Simulation summary

intermetallic CoAgAl$_{3}$ (P3m1, trigonal), substitutional Fe on the Al site (9-fold site), 1 in 27 / SOGGA / density of states within about 0.4 eV of the Fermi level 0.349 states/eV per atom / spin polarisation near the Fermi level -7.44 % / net spin moment of the cell 3.728 μB / largest spin moment on one atom 2.803 μB
niobium molybdenum nitride Nb$_{3}$MoN$_{4}$ (P$\bar{6}$m2, hexagonal), substitutional B on the N site (next to 6 Nb), 1 in 16 / PBEsol / density of states within about 0.4 eV of the Fermi level 0.347 states/eV per atom
intermetallic HfZrIr$_{6}$ (P4/mmm, tetragonal), substitutional vanadium on the Zr site, 1 in 4 / PBEsol / density of states within about 0.4 eV of the Fermi level 0.688 states/eV per atom
intermetallic Nb$_{13}$W$_{3}$ (Amm2, orthorhombic), neutral Nb vacancy (site 6 of 7), 32-atom cell / HSE06 / density of states within about 0.4 eV of the Fermi level 0.917 states/eV per atom
cobalt silicide Co$_{3}$Si (P6$_{3}$/mmc, hexagonal) / r2SCAN / density of states within about 0.4 eV of the Fermi level 1.071 states/eV per atom
TaPd9Zn2 (P4/mmm), neutral Pd-on-Ta antisite, 48-atom cell / HISS / density of states within about 0.4 eV of the Fermi level 0.518 states/eV per atom
scandium zirconium silicide ScZrSi (P4/nmm, tetragonal), neutral Sc-on-Zr antisite, 24-atom cell / LDA (VWN) / density of states within about 0.4 eV of the Fermi level 0.834 states/eV per atom
intermetallic TiTaRu$_{4}$Al$_{2}$ (P4/mmm, tetragonal), neutral Ti vacancy, 32-atom cell / SOGGA / density of states within about 0.4 eV of the Fermi level 0.676 states/eV per atom
barium lanthanum tin oxide Ba$_{4}$LaSn$_{3}$O$_{12}$ (Im$\bar{3}$m, cubic) / HSE06 / density of states within about 0.4 eV of the Fermi level 0.591 states/eV per atom
SrPt2Cd4 (P42/mnm) / PBEsol / density of states within about 0.4 eV of the Fermi level 0.364 states/eV per atom
layered perovskite Sr2RuO4 (I4/mmm) / vdW-DF3-opt1 / density of states within about 0.4 eV of the Fermi level 0.470 states/eV per atom
intermetallic Ba$_{4}$CaAl$_{5}$Sn (P$\bar{6}$m2, hexagonal) / LDA / density of states within about 0.4 eV of the Fermi level 0.423 states/eV per atom
NiCu2Al3 (P4/mmm) / r2SCAN / density of states within about 0.4 eV of the Fermi level 0.212 states/eV per atom
intermetallic Ta$_{4}$NbMo$_{3}$ (Pmmm, orthorhombic), neutral Mo-on-Ta antisite (next to 4 Mo and 4 Nb), 32-atom cell / PBEsol / density of states within about 0.4 eV of the Fermi level 0.870 states/eV per atom
Al$_{2}$Rh$_{2}$FeMnTi$_{2}$ (P$\bar{4}$m2, tetragonal), neutral Mn-on-Rh antisite (site 1 of 2), 32-atom cell / PBEsol / density of states within about 0.4 eV of the Fermi level 0.695 states/eV per atom / spin polarisation near the Fermi level -52.46 % / net spin moment of the cell 5.502 μB / largest spin moment on one atom 1.679 μB
Rh2Pt4In3Sn5 (Pm) / HSE06 / density of states within about 0.4 eV of the Fermi level 0.299 states/eV per atom / energy of mixing from RhPt2Sn4 and RhPt2In4 in the R-3m structure -28.61 meV/atom
strontium rhodium phosphide SrRh$_{2}$P$_{2}$ (I4/mmm, tetragonal), neutral P self-interstitial, 25-atom cell / r2SCAN-L / density of states within about 0.4 eV of the Fermi level 0.638 states/eV per atom
nickel silicide Ni$_{3}$Si (P6$_{3}$/mmc, hexagonal), substitutional Al on the Ni site, 1 in 18 / r2SCAN / density of states within about 0.4 eV of the Fermi level 0.589 states/eV per atom
intermetallic Mg$_{3}$Pd (P6$_{3}$cm, hexagonal) / r2SCAN+D3(BJ)-ATM / density of states within about 0.4 eV of the Fermi level 0.408 states/eV per atom
intermetallic Mg$_{2}$Au$_{3}$Ag$_{3}$Hg (Cm, monoclinic) / r2SCAN / density of states within about 0.4 eV of the Fermi level 0.266 states/eV per atom
Mo3VS7Te (Pm), Sb substituting for S (site 7 of 7), 1 in 14 / r2SCAN+D3(BJ) / density of states within about 0.4 eV of the Fermi level 0.332 states/eV per atom
C15 Cr$_{2}$Ti / TM / density of states within about 0.4 eV of the Fermi level 0.647 states/eV per atom
intermetallic MoPt$_{2}$Cu (P4/mmm, tetragonal), substitutional W on the Mo site, 1 in 8 / r2SCAN / density of states within about 0.4 eV of the Fermi level 0.566 states/eV per atom
intermetallic MgSc$_{2}$Sn (P4/mmm, tetragonal), neutral Sc-on-Sn antisite, 32-atom cell / OFR2 / density of states within about 0.4 eV of the Fermi level 1.005 states/eV per atom